Relaxed structures from a DFT study of these cases:
- a Si dangling bond (backed by three Si, a model of the Pb1 centre) with Sb in place of the Si near the interface of Si4O5N2 on Si(001)
- a Si dangling bond (backed by three Si, a model of the Pb1 centre) near the interface of Si4O5N2 on Si(001)

They can include metastable forms and reference structures, such as a clean host or a free molecule. Learned potentials proposed many of the starting structures, and made any amorphous part.

A periodic cell (H5N22O54SbSi153, charge +2), relaxed in r2SCAN:
235
Lattice="11.5491 0 0 0 11.5491 0 -0.5436 -0.5228 28.8671" pbc="T T T"
Si 5.626 7.44 0.041
O 11.128 7.346 0.158
O 0.439 11.337 0.265
O 3.349 11.251 0.363
Si 10.35 11.455 0.49
Si 9.323 3.872 0.551
Sb 1.862 7.497 0.645
Si 4.996 11.291 0.626
Si 2.162 3.522 0.678
O 4.825 6.304 0.803
Si 5.163 3.363 0.856
Si 9.657 7.534 1.095
O 6.483 8.24 1.137
Si 1.87 11.318 1.121
Si 9.591 1.81 1.796
Si 5.81 9.543 2.039
Si 9.657 9.65 2.023
Si 5.504 1.506 2.121
Si 5.364 5.311 2.1
Si 1.732 5.403 2.126
Si 1.854 1.78 2.234
Si 9.398 5.538 2.212
Si 1.805 9.384 2.374
Si 7.607 1.717 3.248
Si 11.371 1.829 3.415
Si 7.38 5.632 3.389
Si 7.693 9.624 3.424
Si 11.359 5.513 3.513
Si 3.869 9.278 3.482
Si 3.717 1.636 3.62
Si 3.596 5.474 3.592
Si 11.391 9.444 3.6
Si 7.494 3.647 4.708
Si 7.524 7.589 4.731
Si 7.611 -0.073 4.814
Si 11.398 11.44 4.82
Si 3.687 3.57 4.948
Si 11.366 3.638 4.902
Si 3.704 7.429 4.898
Si 11.363 7.467 4.86
Si 3.725 11.23 4.866
Si 5.652 3.634 6.209
Si 9.395 3.666 6.176
Si 1.746 7.492 6.214
Si 5.655 7.511 6.198
Si 9.416 7.498 6.174
Si 1.77 11.341 6.18
Si 5.665 11.353 6.174
Si 9.495 11.415 6.204
Si 1.743 3.621 6.263
Si 1.724 9.437 7.541
Si 9.448 9.453 7.525
Si 1.771 1.688 7.581
Si 5.622 1.705 7.559
Si 9.449 1.756 7.581
Si 1.76 5.576 7.591
Si 5.657 5.58 7.559
Si 9.425 5.588 7.56
Si 5.627 9.442 7.553
Si -0.158 1.717 8.929
Si 3.698 1.714 8.919
Si 7.525 1.704 8.935
Si 3.709 5.594 8.926
Si 11.366 5.59 8.933
Si 3.66 9.461 8.876
Si 7.54 9.453 8.919
Si 11.367 9.453 8.906
Si 7.537 5.589 8.96
Si -0.155 3.639 10.276
Si 3.694 3.637 10.263
Si 7.517 3.632 10.27
Si 7.532 7.545 10.286
Si -0.167 7.552 10.272
Si 3.667 7.562 10.259
Si 3.666 11.347 10.288
Si -0.173 11.352 10.315
Si 7.519 11.351 10.328
Si 1.777 3.623 11.635
Si 9.445 3.597 11.598
Si 5.602 3.65 11.634
Si 5.585 7.629 11.617
Si 9.467 7.574 11.628
Si 1.765 -0.199 11.688
Si 5.564 -0.192 11.672
Si 9.455 -0.187 11.683
Si 1.752 7.53 11.656
Si 9.481 5.573 12.827
Si 5.536 5.663 12.85
Si 5.561 1.728 13.023
Si 1.753 5.556 12.96
Si 1.745 1.726 13.063
Si 9.441 1.729 13.055
Si 1.802 9.435 13.08
Si 5.612 9.494 13.118
Si 9.445 9.463 13.076
Si 7.518 5.743 14.037
Si -0.221 5.409 14.244
Si 3.689 5.645 14.309
Si -0.19 1.685 14.441
Si 7.477 1.7 14.384
Si 3.671 1.788 14.441
Si -0.156 9.394 14.398
Si 3.708 9.437 14.531
Si 7.553 9.6 14.518
Si 7.32 3.834 15.289
Si -0.138 7.337 15.524
Si 7.52 7.521 15.586
Si -0.192 -0.261 15.809
Si 3.731 -0.123 15.822
Si -0.276 3.591 15.836
Si 3.602 3.784 15.752
Si 3.721 7.451 15.87
Si 7.611 -0.036 16.061
Si 9.055 3.839 16.756
Si 5.612 4.426 16.802
Si 9.473 7.064 16.775
Si 5.763 6.78 16.944
Si 1.671 6.857 16.925
Si 1.739 0.167 17.02
H 1.723 1.666 17.025
Si 1.688 4.356 17.061
Si 5.57 -0.06 17.323
N 9.264 5.41 17.42
Si 9.669 -0.054 17.471
O 8.291 2.742 17.791
O 1.352 7.815 18.231
O 5.343 10.098 18.229
N 5.641 1.327 18.444
O 6.029 3.941 18.352
N 9.742 7.622 18.418
O 10.232 1.11 18.519
O 6.248 6.97 18.51
O 9.453 10.229 18.468
Si 6.889 2.587 18.616
O 1.952 3.714 18.557
Si 9.665 5.996 18.953
Si 1.824 -0.056 19.353
Si 9.362 8.929 19.422
O 11.089 5.426 19.478
N 3.537 -0.11 19.633
O 3.385 8.657 19.58
Si 4.398 9.929 19.564
Si 1.776 8.363 19.684
Si 4.521 1.312 19.797
Si 7.1 7.064 19.883
Si 10.845 1.323 20.023
N 1.024 1.484 19.954
Si 1.897 3.036 20.03
N 7.773 8.66 20.023
N 1.153 9.984 20.034
O 7.388 2.317 20.126
N 8.445 5.926 20.134
N 3.464 2.529 20.567
O 1.313 7.099 20.691
O 7.532 -0.307 20.824
Si 0.414 5.693 20.82
O 10.342 9.023 20.771
O 5.38 9.694 20.832
O 10.569 -0.002 20.904
O 10.122 2.506 20.882
O 1.297 4.29 20.988
H 6.122 6.844 20.953
Si 6.984 9.741 21.067
Si 7.024 1.181 21.247
Si -0.131 10.2 21.154
N 5.344 1.161 21.362
Si 8.973 5.635 21.727
N 10.706 5.859 22.041
H 2.873 0.556 22.113
Si 3.857 1.64 22.069
Si 9.226 2.673 22.242
O 8.589 4.154 22.242
O 7.984 1.642 22.469
O 8.09 6.671 22.623
O 7.277 9.264 22.616
O 0.536 10.403 22.641
Si 7.21 7.817 23.318
O 5.63 7.392 23.419
O 3.922 2.104 23.645
O 10.156 2.487 23.55
H 1.246 4.792 23.688
Si 10.918 6.18 23.709
O 10.738 7.769 24.054
Si 0.998 10.934 24.116
N 0.839 5.5 24.288
O 3.219 8.123 24.332
O 2.499 -0.024 24.385
O 9.634 5.569 24.55
O 0.038 0.582 24.602
Si 4.699 7.594 24.711
H 7.193 4.217 24.827
Si 3.569 1.092 24.899
Si 10.495 1.713 24.912
N 7.801 7.801 24.951
N 0.845 9.518 25.073
Si 10.877 8.805 25.293
O 4.912 0.328 25.402
N 7.09 5.065 25.372
Si 8.385 6.189 25.363
O 9.758 9.957 25.415
Si 2.157 8.553 25.505
O 9.227 0.993 25.632
O 4.602 6.178 25.569
N 5.364 8.72 25.825
O 11.049 2.828 25.939
Si 1.349 5.592 25.923
Si 7.045 8.934 26.025
N 7.274 10.642 26.023
Si 8.912 -0.469 26.241
O 3.063 2.001 26.151
O 1.785 7.128 26.195
Si 5.682 5.221 26.277
O 2.477 4.523 26.381
Si 5.923 -0.001 26.634
O 2.901 9.491 26.587
O 10.869 7.965 26.688
N 5.073 3.781 26.896
Si 3.365 3.334 27.039
N 0.005 5.285 26.977
N 8.863 6.254 27.012
Si 4.379 9.229 27.122
O 6.459 1.381 27.3
Si -0.395 3.634 27.318
Si 10.498 6.553 27.374
O 7.438 8.493 27.561
O 6.201 6.219 27.792
O 9.242 11.021 27.834
N 5.083 10.609 27.855
Si 6.065 2.801 27.992
Si 7.793 7.003 28.08
O 4.154 7.953 28.141
O 0.696 2.858 28.209
O 9.855 3.644 28.246
O 7.414 3.519 28.512
N 3.159 3.047 28.75

A periodic cell (H5N22O54SbSi153, charge +1, net moment 1 μB), relaxed in r2SCAN:
235
Lattice="11.5491 0 0 0 11.5491 0 -0.5436 -0.5228 28.8671" pbc="T T T"
Si 5.632 7.406 0.032
O 10.979 7.311 0.166
O 0.425 11.346 0.287
O 3.332 11.265 0.351
Si 10.336 11.443 0.508
Si 9.306 3.872 0.557
Si 4.976 11.265 0.622
Si 2.153 3.557 0.702
O 4.957 6.154 0.716
Sb 2.172 7.562 0.688
Si 5.149 3.311 0.864
Si 9.579 7.516 1.082
Si 1.862 11.323 1.139
O 6.416 8.204 1.18
Si 9.582 1.808 1.805
Si 9.624 9.631 2.022
Si 5.493 1.463 2.135
Si 5.389 5.258 2.101
Si 1.756 5.477 2.098
Si 5.757 9.527 2.051
Si 1.851 1.795 2.241
Si 9.382 5.533 2.223
Si 1.819 9.392 2.386
Si 7.599 1.709 3.256
Si 11.368 1.834 3.421
Si 7.379 5.604 3.408
Si 7.664 9.628 3.416
Si 11.376 5.526 3.48
Si 3.84 9.335 3.527
Si 3.709 1.644 3.637
Si 3.599 5.485 3.57
Si 11.384 9.449 3.576
Si 7.493 3.634 4.728
Si 7.514 7.585 4.725
Si 7.6 -0.079 4.821
Si 11.36 7.473 4.842
Si 11.39 11.436 4.814
Si 3.702 3.592 4.944
Si 11.37 3.66 4.887
Si 3.704 7.44 4.887
Si 3.729 11.258 4.913
Si 5.652 3.632 6.225
Si 9.405 3.667 6.176
Si 1.744 7.497 6.202
Si 5.649 7.516 6.195
Si 9.415 7.502 6.161
Si 1.757 11.353 6.19
Si 5.669 11.375 6.202
Si 9.493 11.417 6.203
Si 1.748 3.631 6.252
Si 1.721 9.439 7.537
Si 9.447 9.453 7.521
Si 1.765 1.702 7.581
Si 5.63 1.717 7.585
Si 9.451 1.759 7.581
Si 1.758 5.585 7.583
Si 5.656 5.588 7.561
Si 9.424 5.594 7.554
Si 5.628 9.446 7.555
Si -0.159 1.725 8.932
Si 3.693 1.719 8.922
Si 7.534 1.716 8.948
Si 3.706 5.6 8.924
Si 11.365 5.595 8.928
Si 3.658 9.465 8.874
Si 7.542 9.457 8.92
Si 11.366 9.456 8.904
Si 7.538 5.596 8.959
Si -0.158 3.647 10.277
Si 3.692 3.644 10.263
Si 7.521 3.644 10.277
Si -0.168 7.555 10.271
Si 3.666 7.567 10.258
Si 7.534 7.551 10.287
Si -0.172 11.355 10.313
Si 3.665 11.35 10.287
Si 7.523 11.355 10.33
Si 1.775 3.629 11.635
Si 9.447 3.606 11.604
Si 5.601 3.657 11.634
Si 5.585 7.634 11.616
Si 9.468 7.579 11.63
Si 1.765 -0.196 11.688
Si 5.565 -0.187 11.67
Si 9.458 -0.183 11.685
Si 1.751 7.534 11.656
Si 9.483 5.58 12.832
Si 5.536 5.668 12.851
Si 5.561 1.734 13.022
Si 1.754 5.561 12.961
Si 1.745 1.731 13.062
Si 9.442 1.734 13.056
Si 1.802 9.439 13.081
Si 5.613 9.499 13.117
Si 9.448 9.468 13.078
Si 7.519 5.748 14.039
Si -0.218 5.415 14.248
Si 3.689 5.65 14.311
Si -0.188 1.689 14.442
Si 7.479 1.705 14.384
Si 3.671 1.793 14.44
Si -0.154 9.399 14.402
Si 3.709 9.441 14.531
Si 7.554 9.604 14.518
Si 7.322 3.838 15.29
Si -0.134 7.342 15.527
Si 7.522 7.525 15.587
Si -0.191 -0.256 15.811
Si 3.73 -0.117 15.821
Si -0.274 3.594 15.838
Si 3.603 3.788 15.753
Si 3.722 7.455 15.872
Si 7.613 -0.032 16.062
Si 9.057 3.842 16.756
Si 5.614 4.429 16.802
Si 9.476 7.068 16.776
Si 5.766 6.783 16.943
Si 1.674 6.86 16.928
Si 1.739 0.169 17.023
H 1.724 1.669 17.032
Si 1.69 4.358 17.064
Si 5.57 -0.054 17.32
N 9.27 5.414 17.42
Si 9.67 -0.051 17.475
O 8.293 2.747 17.793
O 1.353 7.818 18.234
O 5.342 10.101 18.223
N 5.64 1.331 18.445
O 6.029 3.944 18.353
N 9.749 7.624 18.419
O 10.23 1.112 18.528
O 6.256 6.972 18.507
O 9.459 10.23 18.47
Si 6.889 2.591 18.617
O 1.956 3.713 18.56
Si 9.672 5.998 18.953
Si 1.825 -0.056 19.356
Si 9.366 8.929 19.423
O 11.096 5.429 19.479
N 3.538 -0.109 19.631
O 3.387 8.659 19.576
Si 4.399 9.931 19.559
Si 1.778 8.364 19.686
Si 4.522 1.314 19.8
Si 7.106 7.063 19.882
Si 10.846 1.321 20.032
N 1.024 1.484 19.957
Si 1.898 3.037 20.034
N 7.776 8.662 20.019
N 1.156 9.984 20.038
O 7.388 2.319 20.126
N 8.45 5.925 20.131
N 3.464 2.527 20.572
O 1.318 7.1 20.692
O 7.533 -0.304 20.818
Si 0.415 5.695 20.828
O 10.346 9.021 20.772
O 5.382 9.697 20.824
O 10.573 -0.006 20.909
O 10.126 2.501 20.895
H 6.121 6.843 20.943
O 1.298 4.29 20.989
Si 6.987 9.743 21.064
Si 7.026 1.183 21.247
Si -0.126 10.196 21.164
N 5.346 1.161 21.362
Si 8.976 5.638 21.729
N 10.708 5.865 22.044
H 2.879 0.544 22.11
Si 3.857 1.634 22.074
O 8.589 4.154 22.232
Si 9.228 2.675 22.255
O 7.984 1.643 22.47
O 8.077 6.68 22.596
O 7.273 9.267 22.608
O 0.542 10.395 22.646
Si 7.2 7.816 23.309
O 5.618 7.393 23.395
O 3.915 2.1 23.645
O 10.15 2.492 23.567
H 1.212 4.751 23.727
Si 10.914 6.174 23.722
O 10.739 7.76 24.078
Si 0.995 10.926 24.129
N 0.828 5.489 24.304
O 3.207 8.12 24.324
O 2.495 -0.023 24.387
O 9.608 5.555 24.512
O 0.033 0.581 24.592
Si 4.691 7.591 24.695
H 7.162 4.225 24.785
Si 3.562 1.093 24.909
Si 10.498 1.714 24.93
N 7.796 7.8 24.93
N 0.841 9.515 25.085
N 7.072 5.062 25.348
Si 8.374 6.18 25.349
Si 10.875 8.795 25.324
O 4.909 0.334 25.403
O 9.758 9.954 25.428
O 4.593 6.174 25.544
Si 2.155 8.545 25.512
O 9.232 0.99 25.644
N 5.365 8.736 25.783
Si 1.326 5.589 25.95
O -0.482 2.821 25.952
Si 7.045 8.937 26.004
N 7.274 10.647 26.014
O 3.051 2.006 26.151
O 1.778 7.123 26.194
Si 8.911 -0.472 26.256
Si 5.673 5.221 26.27
O 2.461 4.52 26.397
Si 5.924 0.001 26.636
O 2.91 9.481 26.585
O 10.868 7.964 26.715
N 5.061 3.78 26.896
N -0.02 5.286 26.989
N 8.853 6.255 26.98
Si 3.355 3.334 27.055
Si 4.397 9.222 27.102
O 6.463 1.385 27.293
Si -0.408 3.64 27.334
Si 10.48 6.558 27.424
O 7.425 8.492 27.538
O 6.199 6.218 27.738
O 9.231 11.019 27.847
N 5.082 10.604 27.85
Si 6.049 2.799 27.996
Si 7.773 6.992 28.047
O 4.213 7.926 28.087
O 0.677 2.876 28.24
O 9.815 3.608 28.223
O 7.384 3.526 28.537
N 3.148 3.026 28.759

A periodic cell (H5N22O54SbSi153, charge -1, net moment 1 μB), relaxed in r2SCAN:
235
Lattice="11.5491 0 0 0 11.5491 0 -0.5436 -0.5228 28.8671" pbc="T T T"
O 11.041 7.283 0.135
O 3.298 11.32 0.345
O 0.397 11.376 0.301
Si 5.986 7.518 0.376
Si 10.301 11.43 0.501
Si 9.277 3.863 0.553
O 5.313 6.038 0.584
Si 4.941 11.234 0.632
Si 2.182 3.575 0.678
Sb 2.255 7.595 0.663
Si 5.177 3.303 0.822
Si 9.586 7.486 0.956
Si 1.838 11.353 1.142
Si 9.552 1.807 1.807
O 5.672 8.045 1.909
Si 5.466 5.255 2.041
Si 9.58 9.589 1.968
Si 5.481 1.461 2.119
Si 1.784 5.514 2.067
Si 1.841 1.831 2.24
Si 9.399 5.558 2.197
Si 5.53 9.636 2.29
Si 1.787 9.414 2.378
Si 7.579 1.726 3.26
Si 11.35 1.866 3.412
Si 11.388 5.546 3.445
Si 7.41 5.604 3.407
Si 7.626 9.669 3.389
Si 3.653 5.579 3.498
Si 11.331 9.476 3.539
Si 3.705 1.725 3.63
Si 3.674 9.54 3.713
Si 7.512 3.655 4.732
Si 7.509 7.616 4.695
Si 7.599 -0.057 4.821
Si 11.37 -0.086 4.8
Si 11.35 7.5 4.814
Si 3.714 3.694 4.908
Si 11.379 3.697 4.876
Si 3.693 7.511 4.876
Si 3.652 11.431 5.032
Si 9.406 7.534 6.141
Si 9.484 -0.094 6.206
Si 1.76 3.681 6.235
Si 5.655 3.672 6.213
Si 9.417 3.694 6.176
Si 1.732 7.533 6.19
Si 5.646 7.557 6.176
Si 5.665 11.424 6.214
Si 1.684 -0.11 6.253
Si 5.652 5.628 7.549
Si 9.42 5.63 7.545
Si 1.711 9.477 7.535
Si 5.622 9.481 7.548
Si 9.446 9.482 7.513
Si 1.739 1.783 7.615
Si 5.633 1.765 7.591
Si 9.456 1.796 7.59
Si 1.747 5.626 7.579
Si 3.69 1.755 8.926
Si 3.702 5.634 8.915
Si 11.357 5.63 8.929
Si 3.652 9.496 8.87
Si 7.539 9.491 8.913
Si 11.36 9.488 8.906
Si 7.536 1.758 8.954
Si 11.376 1.78 8.962
Si 7.533 5.631 8.953
Si -0.171 -0.16 10.316
Si 3.664 -0.169 10.286
Si 7.524 -0.162 10.328
Si -0.17 3.696 10.3
Si 3.69 3.679 10.265
Si 7.521 3.683 10.283
Si -0.171 7.588 10.275
Si 3.663 7.597 10.255
Si 7.533 7.583 10.284
Si 9.439 3.643 11.622
Si 1.776 3.659 11.641
Si 5.599 3.687 11.638
Si 9.465 7.607 11.633
Si 5.584 7.66 11.615
Si 1.767 -0.171 11.691
Si 5.565 -0.162 11.67
Si 9.459 -0.156 11.688
Si 1.75 7.561 11.658
Si 9.482 5.613 12.847
Si 5.538 5.697 12.856
Si 5.562 1.757 13.024
Si 1.756 5.588 12.967
Si 1.748 1.755 13.064
Si 9.443 1.759 13.062
Si 1.804 9.462 13.085
Si 5.615 9.522 13.119
Si 9.45 9.494 13.082
Si 7.518 5.773 14.049
Si -0.213 5.437 14.256
Si 3.693 5.673 14.317
Si -0.183 1.707 14.447
Si 7.479 1.721 14.39
Si 3.673 1.81 14.446
Si -0.151 9.419 14.408
Si 3.712 9.458 14.536
Si 7.557 9.623 14.523
Si 7.326 3.856 15.292
Si -0.126 7.361 15.537
Si 7.53 7.546 15.598
Si -0.187 -0.237 15.82
Si 3.732 -0.102 15.829
Si -0.266 3.61 15.844
Si 3.607 3.806 15.756
Si 3.73 7.472 15.882
Si 7.617 -0.018 16.071
Si 9.062 3.852 16.757
Si 5.619 4.443 16.805
Si 9.486 7.079 16.784
Si 1.682 6.875 16.939
Si 1.744 0.17 17.04
Si 5.777 6.797 16.952
H 1.728 1.669 17.054
Si 1.699 4.366 17.078
Si 5.573 -0.046 17.328
N 9.283 5.422 17.417
Si 9.676 -0.046 17.489
O 8.296 2.755 17.792
O 1.369 7.84 18.24
O 5.353 10.104 18.225
N 5.642 1.339 18.447
O 6.034 3.951 18.354
N 9.77 7.624 18.424
O 6.274 6.973 18.51
O 9.472 10.223 18.468
O 10.233 1.107 18.551
Si 6.893 2.596 18.62
O 1.977 3.701 18.564
Si 9.69 5.996 18.956
Si 1.837 -0.064 19.376
Si 9.38 8.925 19.431
O 11.121 5.429 19.467
N 3.553 -0.113 19.633
O 3.408 8.657 19.584
Si 4.422 9.93 19.572
Si 1.798 8.364 19.703
Si 4.531 1.313 19.814
Si 7.124 7.054 19.894
N 1.036 1.478 19.965
Si 1.912 3.03 20.045
N 7.79 8.658 20.016
Si 10.859 1.311 20.056
O 7.392 2.32 20.125
N 8.466 5.908 20.123
N 1.175 9.98 20.062
N 3.474 2.517 20.588
O 1.339 7.09 20.688
O 7.55 -0.302 20.8
Si 0.422 5.691 20.834
O 10.363 9.015 20.772
O 5.412 9.698 20.828
O 10.6 -0.017 20.932
O 10.135 2.494 20.905
H 6.122 6.827 20.933
O 1.307 4.284 20.985
Si 7.019 9.74 21.081
Si 7.041 1.179 21.248
Si -0.108 10.179 21.199
N 5.36 1.153 21.364
Si 8.989 5.643 21.738
N 10.72 5.862 22.033
H 2.895 0.512 22.101
Si 3.869 1.606 22.096
O 8.603 4.151 22.231
Si 9.243 2.672 22.276
O 7.994 1.642 22.467
O 8.075 6.707 22.537
O 7.345 9.282 22.609
O 0.55 10.343 22.678
O 5.63 7.49 23.346
Si 7.229 7.826 23.332
O 10.17 2.459 23.57
O 3.927 2.049 23.662
H 1.149 4.673 23.74
Si 10.925 6.181 23.725
O 10.801 7.781 24.018
H 7.181 4.346 24.24
Si 1.007 10.874 24.174
N 0.829 5.463 24.285
O 3.212 8.125 24.343
O 2.51 -0.075 24.38
O 9.621 5.582 24.493
O 0.041 0.544 24.59
Si 4.691 7.521 24.669
Si 3.566 1.039 24.937
Si 10.486 1.659 24.94
N 7.823 7.745 24.926
N 7.104 4.917 25.068
O 4.556 5.986 25.229
N 0.869 9.486 25.155
Si 10.884 8.756 25.324
O 4.905 0.279 25.428
Si 8.337 6.079 25.383
O 9.779 9.928 25.417
O 9.201 0.925 25.594
Si 2.185 8.492 25.567
N 5.367 8.594 25.839
Si 1.309 5.533 25.946
O 11.044 2.751 25.973
Si 5.701 5.106 26.021
Si 7.056 8.827 26.048
N 7.255 10.563 26.012
O 3 1.941 26.152
O 1.773 7.058 26.19
Si 8.884 11.018 26.241
O 2.439 4.453 26.364
Si 5.923 -0.075 26.664
N 5.07 3.668 26.749
O 10.832 7.875 26.665
O 2.953 9.312 26.717
Si 3.378 3.296 27.011
N -0.042 5.233 26.973
N 8.787 6.142 27.016
O 6.279 6.081 27.169
Si 4.466 9.07 27.211
O 6.479 1.313 27.304
Si -0.412 3.599 27.341
Si 10.397 6.485 27.396
O 7.513 8.433 27.541
O 9.226 11.025 27.831
Si 6.051 2.775 27.912
N 5.088 10.545 27.884
Si 7.491 6.854 28.103
O 0.696 2.85 28.234
O 9.837 3.531 28.26
O 4.416 7.92 28.336
O 7.386 3.485 28.493
N 3.17 3.027 28.731

A periodic cell (H5N22O54SbSi153, charge -1, net moment 1 μB), relaxed in r2SCAN:
235
Lattice="11.5491 0 0 0 11.5491 0 -0.5436 -0.5228 28.8671" pbc="T T T"
O 10.854 7.264 0.136
O 0.412 11.348 0.293
O 3.307 11.323 0.322
Si 10.317 11.415 0.501
Si 9.291 3.834 0.561
O 5.196 6.025 0.6
Si 4.642 7.542 0.645
Sb 2.114 7.637 0.636
Si 4.951 11.256 0.627
Si 2.196 3.568 0.676
Si 5.19 3.28 0.826
Si 9.425 7.438 1.002
Si 1.854 11.37 1.133
Si 9.563 1.783 1.806
O 5.577 8.073 1.863
Si 5.489 5.223 2.048
Si 9.557 9.574 1.955
Si 5.49 1.455 2.134
Si 1.82 5.505 2.065
Si 1.844 1.838 2.239
Si 9.383 5.504 2.225
Si 5.551 9.672 2.294
Si 1.837 9.462 2.412
Si 7.59 1.719 3.259
Si 11.356 1.855 3.409
Si 7.402 5.592 3.427
Si 11.408 5.557 3.43
Si 7.632 9.653 3.395
Si 3.672 5.558 3.518
Si 11.342 9.449 3.515
Si 3.706 1.725 3.634
Si 3.711 9.564 3.751
Si 7.5 3.64 4.746
Si 7.509 7.605 4.71
Si 7.594 -0.065 4.823
Si 11.36 7.495 4.819
Si 11.367 11.444 4.786
Si 3.713 3.682 4.926
Si 11.38 3.698 4.862
Si 3.707 7.51 4.884
Si 3.654 11.448 5.059
Si 9.414 7.529 6.145
Si 9.485 -0.108 6.201
Si 1.752 3.682 6.237
Si 5.652 3.668 6.231
Si 9.419 3.696 6.17
Si 1.742 7.532 6.192
Si 5.651 7.553 6.191
Si 5.669 11.426 6.229
Si 1.675 11.43 6.255
Si 9.426 5.626 7.544
Si 1.716 9.472 7.54
Si 9.449 9.476 7.513
Si 1.73 1.779 7.613
Si 5.634 1.764 7.605
Si 9.461 1.79 7.577
Si 1.748 5.625 7.58
Si 5.652 5.624 7.558
Si 5.625 9.48 7.556
Si 3.684 1.751 8.926
Si 3.701 5.634 8.922
Si 11.36 5.629 8.931
Si 3.655 9.493 8.878
Si 7.545 9.49 8.916
Si 11.362 9.485 8.909
Si 7.545 1.758 8.952
Si 11.371 1.778 8.963
Si 7.539 5.63 8.953
Si -0.171 -0.161 10.318
Si 3.663 -0.17 10.291
Si 7.528 -0.162 10.329
Si -0.167 3.695 10.301
Si 3.688 3.677 10.266
Si 7.527 3.682 10.282
Si -0.17 7.586 10.278
Si 3.663 7.594 10.264
Si 7.537 7.582 10.286
Si 9.442 3.644 11.622
Si 1.776 3.657 11.641
Si 5.601 3.686 11.632
Si 9.468 7.609 11.632
Si 5.588 7.66 11.614
Si 1.766 -0.17 11.691
Si 5.568 -0.16 11.667
Si 9.461 -0.154 11.689
Si 1.751 7.561 11.658
Si 9.485 5.615 12.845
Si 5.541 5.695 12.852
Si 5.564 1.759 13.02
Si 1.758 5.589 12.965
Si 1.75 1.755 13.065
Si 9.445 1.761 13.062
Si 1.805 9.464 13.081
Si 5.617 9.525 13.116
Si 9.451 9.495 13.082
Si 7.519 5.773 14.049
Si -0.211 5.44 14.255
Si 3.696 5.675 14.315
Si -0.181 1.711 14.448
Si 7.48 1.726 14.388
Si 3.678 1.814 14.444
Si -0.149 9.421 14.405
Si 3.712 9.461 14.533
Si 7.557 9.626 14.523
Si 7.326 3.858 15.295
Si -0.125 7.365 15.532
Si 7.526 7.548 15.595
Si -0.186 -0.236 15.816
Si 3.737 -0.099 15.824
Si -0.262 3.615 15.842
Si 3.611 3.809 15.754
Si 3.73 7.477 15.879
Si 7.623 -0.016 16.063
Si 9.067 3.857 16.752
Si 5.622 4.446 16.806
Si 9.485 7.086 16.773
Si 5.776 6.796 16.947
Si 1.682 6.878 16.93
Si 1.746 0.176 17.03
H 1.724 1.674 17.062
Si 1.702 4.376 17.068
Si 5.582 -0.042 17.316
N 9.283 5.429 17.414
Si 9.68 -0.04 17.481
O 8.306 2.764 17.799
O 1.365 7.845 18.235
O 5.364 10.111 18.222
N 5.653 1.341 18.445
O 6.038 3.954 18.359
N 9.773 7.632 18.42
O 6.274 6.979 18.51
O 9.479 10.236 18.475
O 10.238 1.113 18.55
Si 6.901 2.602 18.617
O 1.982 3.712 18.559
Si 9.697 6.004 18.945
Si 1.842 -0.057 19.363
Si 9.387 8.933 19.425
O 11.127 5.434 19.46
N 3.557 -0.107 19.629
O 3.412 8.664 19.574
Si 4.425 9.936 19.559
Si 1.802 8.371 19.69
Si 4.539 1.316 19.802
Si 7.132 7.06 19.883
Si 10.867 1.317 20.048
N 1.044 1.484 19.963
Si 1.92 3.036 20.034
N 7.798 8.662 20.016
O 7.398 2.325 20.126
N 8.477 5.918 20.12
N 1.182 9.986 20.061
N 3.482 2.522 20.581
O 1.351 7.097 20.684
O 7.556 -0.3 20.808
Si 0.439 5.696 20.816
O 10.367 9.022 20.773
O 5.409 9.702 20.822
O 10.609 -0.007 20.935
O 10.145 2.499 20.903
H 6.141 6.834 20.935
O 1.318 4.29 20.981
Si 7.015 9.744 21.067
Si 7.045 1.184 21.244
Si -0.102 10.186 21.19
N 5.364 1.154 21.36
Si 9.003 5.642 21.725
N 10.737 5.868 22.023
H 2.894 0.522 22.099
Si 3.873 1.611 22.082
O 8.615 4.153 22.226
Si 9.25 2.672 22.268
O 7.998 1.646 22.467
O 8.086 6.692 22.552
O 7.318 9.276 22.602
O 0.549 10.348 22.68
Si 7.222 7.82 23.309
O 5.632 7.437 23.356
O 10.177 2.458 23.566
O 3.936 2.054 23.653
H 1.188 4.665 23.736
Si 10.951 6.161 23.709
O 10.815 7.748 24.064
Si 1.016 10.882 24.166
H 7.047 4.392 24.298
N 0.846 5.441 24.289
O 3.223 8.112 24.337
O 2.523 -0.076 24.379
O 9.633 5.542 24.445
O 0.06 0.553 24.605
Si 4.703 7.527 24.68
Si 3.583 1.042 24.922
Si 10.498 1.669 24.936
N 7.831 7.754 24.907
N 7.086 4.955 25.136
N 0.881 9.489 25.148
Si 8.364 6.085 25.299
Si 10.905 8.755 25.341
O 4.925 0.282 25.413
O 4.584 6.04 25.359
O 9.79 9.919 25.418
O 9.22 0.926 25.598
Si 2.194 8.494 25.554
N 5.381 8.64 25.803
Si 1.327 5.531 25.947
O 11.038 2.769 25.974
Si 7.063 8.842 26.021
N 7.279 10.564 26.019
O 3.025 1.943 26.143
Si 5.714 5.144 26.144
O 1.785 7.06 26.182
Si 8.909 11.02 26.241
O 2.458 4.458 26.382
Si 5.939 -0.066 26.652
O 10.857 7.906 26.71
O 2.961 9.324 26.699
N 5.083 3.676 26.782
N 8.842 6.143 26.923
Si 3.391 3.287 27.018
N -0.023 5.246 26.984
Si 4.48 9.106 27.177
O 6.501 1.316 27.287
Si -0.402 3.606 27.348
O 6.279 6.034 27.386
Si 10.429 6.498 27.402
O 7.458 8.382 27.534
O 9.244 11.008 27.829
Si 6.069 2.762 27.926
Si 7.606 6.792 27.933
N 5.099 10.559 27.873
O 0.715 2.853 28.222
O 4.513 7.902 28.234
O 9.857 3.567 28.281
O 7.413 3.466 28.483
N 3.184 3 28.731
